DFT results

1. interstitial O at the coincidence interface of B20 CoSi(001) with Ru(0001), area per solute 0.96 nm², surface cell ratio 5:15, relative rotation 11.6°, residual Ru strain 2.5% / -1.4%: PBEsol (remark: not checked against measurements; an idealized interface, with no sites tried inside the Ru; the interface was relaxed in a higher electronic state) segregation energy of the most favorable segregation site, with respect to an interstitial site in bulk CoSi (negative for binding) -1.87 eV